Simulation summary

Compound & Symmetry & System & Method & Result \\
\hline
Mg$_2$ZnAl$_2$ & P2/m & - & PBEsol & density 3.072 g/cm3; nearest-neighbor distance averaged over all atoms 2.787 Å; average distance from Zn to its 12 nearest neighbors 2.985 Å \\
AgAuGa2S4 & P2221 & 2 + 2 superlattice & PBEsol & density 5.612 g/cm3; nearest-neighbor distance averaged over all atoms 2.351 Å; lattice parameter a 5.630 Å; cell parameter along the b axis 10.65 Å; c-axis lattice parameter 5.650 Å; average distance from Ag to its 4 nearest neighbors 2.495 Å \\